ωB97M-V/C-PCM//B3LYP-D4 gives the aqueous cleavage of the Ge-Ge bond of Ge(OGeH3)(GeH3)2-GeH3 (a cluster model of germanium under its native oxide) by HF (extra explicit H2O: 3, etchant: 1 mol/L, pathway: direct, no adduct) (remark: this method missed its lab check; ωB97M-V's barriers for Ge and SiGe are far above those from measured etch rates) a ΔG‡(25 °C, largest rise from reactants or any earlier minimum) of 159.5 kJ mol⁻¹ and a per-bond log10 TST rate (rate in s⁻¹) for 1 M etchant at T = 25 °C of -15.1. r²SCAN-D4/SMD//B3LYP-D4 predicts that the hydrolytic cleavage of the Si–O bond in aqueous Si(OH)3-OH (with 1 more explicit water, in pure H2O, adduct-forming associative path) (remark: this method missed its lab check) has a ΔG‡(25 °C, largest rise from reactants or any earlier minimum) of 93.2 kJ mol⁻¹ and a log10 of the Eyring rate constant per bond (s⁻¹) in pure water at 25 °C of -3.5. PBE0-D3(BJ)/SMD//B3LYP-D4 predicts that the aqueous oxidation of the Si-Si bond of Si(OSiH3)(SiH3)(OH)-SiH3 (a cluster model of silicon with oxygen) by peracetic acid (3 further explicit waters, etchant at 1 mol/L, an alternative to the lowest path found, multistep oxidation) (remark: this method missed its lab check) has a ΔG‡(25 °C, largest rise from reactants or any earlier minimum) of 72.5 kJ mol⁻¹. ωB97M-V/SMD//B3LYP-D4 gives the aqueous oxidation of the Si-B bond of SiH2(OH)-BH3⁻ (a cluster model of boron-doped silicon) by peracetic acid with HF (1 mol dm⁻³ preassociated etchant, 3 further water molecules treated explicitly, oxidation in one elementary step) (remark: this method missed its lab check; another of the molecules may react from a side branch more easily) a ΔG‡(25 °C, largest rise from reactants or any earlier minimum) of 99.3 kJ mol⁻¹ and a log10 of the Eyring rate constant per bond (s⁻¹) at 25 °C and 1 M preassociated etchant of -4.6. r²SCAN-D4/SMD//B3LYP-D4 gives Sc-O bond breaking by H3PO4(aq) in Sc2O3 modeled as a Sc(OH)2(H2O)-OSc(OH)2(H2O) cluster (3 additional explicit water molecules, 1 M etchant, pathway in which the metal first binds the incoming group) (remark: this method missed its lab check; the metal has fewer neighbors than in many solids, so may react far more easily than its film; the metal may hold too few waters; ωB97M-V's barriers on metals are below measured ones; forms with a further bridge, which can be much lower, were left out) a ΔG‡ at 25 °C (maximum rise in G from the reactants or any prior on- or off-path minimum) of 43.0 kJ mol⁻¹ and a per-bond log10 TST rate (rate in s⁻¹) for 1 M etchant at T = 25 °C of 5.3. ωB97M-V/SMD//B3LYP-D4 gives Zr-O bond breaking by HF(aq) in ZrO2 modeled as a Zr(OH)F2-OZr(OH)3 cluster (3 additional explicit water molecules, 1 M etchant, pathway in which the metal first binds the incoming group) (remark: this method missed its lab check; the metal has fewer neighbors than in many solids, so may react far more easily than its film; the metal may hold too few waters; ωB97M-V's barriers on metals are below measured ones; forms with a further bridge, which can be much lower, were left out) a ΔG‡(25 °C, largest rise from reactants or any earlier minimum) of 53.4 kJ mol⁻¹ and a per-bond log10 TST rate (rate in s⁻¹) for 1 M etchant at T = 25 °C of 3.4. LC-ωPBE-D3(BJ)/SMD//B3LYP-D4 predicts that Si-N bond breaking by H3PO4(aq) in SiCN modeled as a SiF3-NHCH3 cluster (3 additional explicit water molecules, 1 M etchant, associative pathway, not the lowest path found) (remark: this method missed its lab check; rough, as a constrained structure stands in for a saddle; ωB97M-V's Si-N barriers are far below those from measured etch rates) has a ΔG‡(25 °C, largest rise from reactants or any earlier minimum) of 77.1 kJ mol⁻¹. DLPNO-CCSD(T)/CBS//B3LYP-D4 plus ωB97M-V/SMD solvation predicts that the aqueous cleavage of the Si-Sb bond of SiF3-SbH2 (a cluster model of antimony-doped silicon) by F⁻ (explicit solvation by 3 further H2O, 1 mol dm⁻³ etchant, by an associative mechanism) (remark: this method missed its lab check; rough, as its top isn't a saddle) has a ΔG‡(25 °C, largest rise from reactants or any earlier minimum) of 37.6 kJ mol⁻¹ and a per-bond log10 TST rate (rate in s⁻¹) for 1 M etchant at T = 25 °C of 6.2.